{"compound": "ScZnGe", "space_group": "Pnma", "method": "r2SCAN", "unscreened plasma energy of free electrons [eV]": 3.20, "least unscreened plasma energy over polarisations [eV]": 3.00, "lowest plasmon [eV]": 15.49, "sunlight absorbed by an opaque piece [%]": 47, "daylight through a 10 nm film [%]": 24, "width of hyperbolic range [eV]": 0.00}
{"compound": "Cu8Ag", "space_group": "I4/mmm", "method": "r2SCAN", "unscreened plasma energy of free electrons [eV]": 8.75, "least unscreened plasma energy over polarisations [eV]": 8.46, "plasmonic quality −ε1/ε2 at 633 nm": 1.4, "sunlight absorbed by an opaque piece [%]": 19, "daylight through a 10 nm film [%]": 40, "width of hyperbolic range [eV]": 0.00}
{"compound": "W2Mo", "space_group": "Fmmm", "method": "r2SCAN", "unscreened plasma energy of free electrons [eV]": 7.53, "least unscreened plasma energy over polarisations [eV]": 7.22, "lowest plasmon [eV]": 10.62, "sunlight absorbed by an opaque piece [%]": 37, "daylight through a 10 nm film [%]": 16, "width of hyperbolic range [eV]": 0.00}
{"compound": "NiAs-type PtBi", "method": "r2SCAN", "unscreened plasma energy of free electrons [eV]": 7.20, "least unscreened plasma energy over polarisations [eV]": 6.52, "lowest plasmon [eV]": 13.20, "plasmonic quality −ε1/ε2 at 633 nm": 0.72, "sunlight absorbed by an opaque piece [%]": 29, "daylight through a 10 nm film [%]": 23}
{"compound": "Ca2Pd3SnGe4", "space_group": "P-4m2", "method": "r2SCAN", "unscreened plasma energy of free electrons [eV]": 4.37, "least unscreened plasma energy over polarisations [eV]": 3.52, "lowest plasmon [eV]": 13.82, "plasmonic quality −ε1/ε2 at 633 nm": 0.27, "sunlight absorbed by an opaque piece [%]": 41, "daylight through a 10 nm film [%]": 33}
{"compound": "Sc2Cu2Ga", "space_group": "P4/mbm", "method": "r2SCAN", "unscreened plasma energy of free electrons [eV]": 4.54, "least unscreened plasma energy over polarisations [eV]": 3.68, "lowest plasmon [eV]": 6.65, "plasmonic quality −ε1/ε2 at 633 nm": 0.13, "sunlight absorbed by an opaque piece [%]": 40, "daylight through a 10 nm film [%]": 28}
{"compound": "Mg2Cu3Al2", "space_group": "R-3m", "method": "r2SCAN", "unscreened plasma energy of free electrons [eV]": 7.52, "least unscreened plasma energy over polarisations [eV]": 6.45, "lowest plasmon [eV]": 14.84, "sunlight absorbed by an opaque piece [%]": 30, "daylight through a 10 nm film [%]": 26, "width of hyperbolic range [eV]": 0.00}
{"compound": "MgZrAu2Ga2", "space_group": "P-6m2", "method": "r2SCAN", "unscreened plasma energy of free electrons [eV]": 4.41, "lowest plasmon [eV]": 13.82, "sunlight absorbed by an opaque piece [%]": 47, "daylight through a 10 nm film [%]": 30, "width of hyperbolic range [eV]": 0.00, "mean interband ε2 from 800 to 2500 nm": 25}
{"compound": "V4Ru5Ge", "space_group": "P4/mmm", "method": "r2SCAN", "unscreened plasma energy of free electrons [eV]": 4.02, "least unscreened plasma energy over polarisations [eV]": 2.16, "lowest plasmon [eV]": 16.47, "sunlight absorbed by an opaque piece [%]": 39, "daylight through a 10 nm film [%]": 12, "width of hyperbolic range [eV]": 0.00}
{"compound": "NbSn", "space_group": "P213", "method": "r2SCAN", "unscreened plasma energy of free electrons [eV]": 3.47, "lowest plasmon [eV]": 17.43, "sunlight absorbed by an opaque piece [%]": 48, "daylight through a 10 nm film [%]": 27, "mean interband ε2 from 800 to 2500 nm": 29}
{"compound": "Nb5In", "space_group": "P4/mmm", "method": "r2SCAN", "unscreened plasma energy of free electrons [eV]": 4.58, "least unscreened plasma energy over polarisations [eV]": 3.58, "plasmonic quality −ε1/ε2 at 633 nm": 0.20, "sunlight absorbed by an opaque piece [%]": 36, "daylight through a 10 nm film [%]": 18, "mean interband ε2 from 800 to 2500 nm": 54}
{"compound": "Ir2TiGe", "space_group": "I4/mmm", "method": "r2SCAN", "unscreened plasma energy of free electrons [eV]": 3.18, "least unscreened plasma energy over polarisations [eV]": 2.21, "lowest plasmon [eV]": 15.78, "sunlight absorbed by an opaque piece [%]": 46, "daylight through a 10 nm film [%]": 19, "width of hyperbolic range [eV]": 0.00}
{"compound": "Sc4NiRu2", "space_group": "R-3m", "method": "r2SCAN", "unscreened plasma energy of free electrons [eV]": 2.68, "least unscreened plasma energy over polarisations [eV]": 2.47, "lowest plasmon [eV]": 10.91, "plasmonic quality −ε1/ε2 at 633 nm": 0.12, "sunlight absorbed by an opaque piece [%]": 42, "daylight through a 10 nm film [%]": 29}
{"compound": "Nb2Mo3", "space_group": "P4/mmm", "method": "r2SCAN", "unscreened plasma energy of free electrons [eV]": 7.70, "least unscreened plasma energy over polarisations [eV]": 7.22, "lowest plasmon [eV]": 11.05, "plasmonic quality −ε1/ε2 at 633 nm": 0.16, "sunlight absorbed by an opaque piece [%]": 33, "daylight through a 10 nm film [%]": 18}
{"compound": "Ca2LaGa3", "space_group": "Cmmm", "method": "r2SCAN", "unscreened plasma energy of free electrons [eV]": 3.90, "least unscreened plasma energy over polarisations [eV]": 3.75, "lowest plasmon [eV]": 11.24, "plasmonic quality −ε1/ε2 at 633 nm": 0.27, "sunlight absorbed by an opaque piece [%]": 37, "daylight through a 10 nm film [%]": 23}
{"compound": "Ta2Fe5SiB2", "space_group": "P4/mbm", "method": "r2SCAN", "unscreened plasma energy of free electrons [eV]": 1.89, "least unscreened plasma energy over polarisations [eV]": 1.10, "sunlight absorbed by an opaque piece [%]": 48, "daylight through a 10 nm film [%]": 16, "width of hyperbolic range [eV]": 0.00, "mean interband ε2 from 800 to 2500 nm": 18}
{"compound": "Ca3Ir2Ge4", "space_group": "C2/m", "method": "r2SCAN", "unscreened plasma energy of free electrons [eV]": 3.01, "least unscreened plasma energy over polarisations [eV]": 2.40, "lowest plasmon [eV]": 15.27, "sunlight absorbed by an opaque piece [%]": 51, "daylight through a 10 nm film [%]": 31, "width of hyperbolic range [eV]": 0.00}
{"compound": "Sc2IrGe2", "space_group": "P4/mbm", "method": "r2SCAN", "unscreened plasma energy of free electrons [eV]": 3.30, "least unscreened plasma energy over polarisations [eV]": 2.91, "lowest plasmon [eV]": 16.36, "sunlight absorbed by an opaque piece [%]": 53, "daylight through a 10 nm film [%]": 28, "width of hyperbolic range [eV]": 0.00}
{"compound": "fcc Nd", "space_group": "Fm-3m", "method": "r2SCAN", "unscreened plasma energy of free electrons [eV]": 4.99, "lowest plasmon [eV]": 6.72, "plasmonic quality −ε1/ε2 at 633 nm": 0.54, "sunlight absorbed by an opaque piece [%]": 34, "daylight through a 10 nm film [%]": 25, "mean interband ε2 from 800 to 2500 nm": 41}
{"compound": "Zr4Ga3Ge", "space_group": "Pmm2", "method": "r2SCAN", "unscreened plasma energy of free electrons [eV]": 3.90, "least unscreened plasma energy over polarisations [eV]": 2.84, "lowest plasmon [eV]": 16.25, "sunlight absorbed by an opaque piece [%]": 50, "daylight through a 10 nm film [%]": 28, "width of hyperbolic range [eV]": 0.00}
{"compound": "TiIrZn", "space_group": "P-3m1", "method": "r2SCAN", "unscreened plasma energy of free electrons [eV]": 2.69, "least unscreened plasma energy over polarisations [eV]": 2.11, "lowest plasmon [eV]": 15.40, "sunlight absorbed by an opaque piece [%]": 44, "daylight through a 10 nm film [%]": 20, "width of hyperbolic range [eV]": 0.00}
{"compound": "Ba2InReO6", "space_group": "Fm-3m", "method": "r2SCAN", "unscreened plasma energy of free electrons [eV]": 1.66, "lowest plasmon [eV]": 0.87, "width of clear window above plasmon [eV]": 2.69, "sunlight absorbed by an opaque piece [%]": 83, "daylight through a 10 nm film [%]": 95, "mean interband ε2 from 800 to 2500 nm": 0.11}
{"compound": "Ta3RuRh2", "space_group": "Imma", "method": "r2SCAN", "unscreened plasma energy of free electrons [eV]": 5.42, "least unscreened plasma energy over polarisations [eV]": 4.78, "lowest plasmon [eV]": 10.05, "sunlight absorbed by an opaque piece [%]": 37, "daylight through a 10 nm film [%]": 16, "width of hyperbolic range [eV]": 0.00}
{"compound": "HfZrNiIr", "space_group": "F-43m", "method": "r2SCAN", "unscreened plasma energy of free electrons [eV]": 5.12, "lowest plasmon [eV]": 15.08, "plasmonic quality −ε1/ε2 at 633 nm": 0.23, "sunlight absorbed by an opaque piece [%]": 41, "daylight through a 10 nm film [%]": 43, "mean interband ε2 from 800 to 2500 nm": 39}